Task: estimate the r²SCAN result for a neutral vacancy on the nitrogen sublattice in ZrMoN2 in P63/mmc (nitrogen-rich environment).
Answer: formation enthalpy 3.1 eV

Q: What does r²SCAN give for a neutral vacancy on the silicon sublattice in Sr2BeSi2O7 in P-421m (silicon-rich environment)?
A: The formation enthalpy is 12.6 eV.

Task: estimate the r²SCAN result for a neutral vacancy on the oxygen sublattice in Ba2CoMoO6 in Fm-3m (oxygen-rich environment).
Answer: formation enthalpy 4.2 eV

Q: What does r2SCAN+rVV10 give for a neutral vacancy on the magnesium sublattice in MgZnS2 in P-4m2 (magnesium-rich environment)?
A: The formation enthalpy is 6.1 eV.

Task: estimate the r2SCAN+rVV10 result for a neutral vacancy on the antimony sublattice in orthorhombic BiSbSe3 in Pnma (antimony-rich environment).
Answer: formation enthalpy 2.3 eV

Q: What does r2SCAN+U give for a neutral vacancy on the oxygen sublattice in Zn2NiTeO6 in C2/c (oxygen-rich environment)?
A: The formation enthalpy is 2.7 eV.

Task: estimate the r2SCAN+rVV10 result for a neutral Ag vacancy in Ag2HgSnTe4 in I-42m (Ag-rich).
Answer: formation enthalpy 0.4 eV

Q: What does r2SCAN+rVV10 give for a neutral vacancy on the sulfur sublattice in wurtz-stannite AgCd2GaS4 (sulfur-rich environment)?
A: The formation enthalpy is 2.5 eV.